Calculated properties

formula; symmetry; system; theory; mean strain normal to the load axis [%]
Y₃Sc₂AlN₆; P3m1, No. 156; +1.2% [112̄0] uniaxial strain; DFT (PBE); -0.288
GaAl3O6; R-3; -1% uniaxial strain along [11-20]; DFT (PBE); 0.260
EuAl₂Si₂; P3̄m1, No. 164; +0.5% [0001] uniaxial strain; DFT (PBE); -0.099
Ruddlesden–Popper Sr₃V₂O₇; -; -2% [001] uniaxial strain; DFT (PBEsol); 0.530
In₄AlGaAs₄Sb₂; P3m1, No. 156; -1.6% [11̄00] uniaxial strain; DFT (PBEsol); 0.473
α-MnTe; -; -1.5% [0001] uniaxial strain; DFT (PBE); 0.465
413 MAX phase Ti₄AlN₃; -; -1.5% [0001] uniaxial strain; DFT (PBEsol); 0.345
InGa2PAs2; P3m1; +3% uniaxial strain along [11-20]; DFT (PBE); -0.716
MgZn₅O₆; P3̄m1, No. 164; -1% [112̄0] uniaxial strain; DFT (PBE); 0.311
Fe₂Co₃Pt₃; P4̄m2, No. 115; -1.2% [001] uniaxial strain; DFT (PBE); 0.455
HfZr₄CN₄; R3̄m, No. 166; +1.5% [0001] uniaxial strain; DFT-LDA; -0.430
La₂YAl₃O₉; P3̄m1, No. 164; -0.8% [112̄0] uniaxial strain; DFT (r2SCAN); 0.173
LaPt₅; P6/mmm, No. 191; +1.6% [11̄00] uniaxial strain; DFT (r2SCAN); -0.492
hexagonal ZnS; -; +2.25% [0001] uniaxial strain; DFT (PBEsol); -0.535
TlGaSSe; P-6m2; +2% uniaxial strain along [1-100]; PBE+D3(BJ); -0.550
PtS₂; P3̄m1, No. 164; -0.5% [112̄0] uniaxial strain; PBE+D3(BJ); 0.274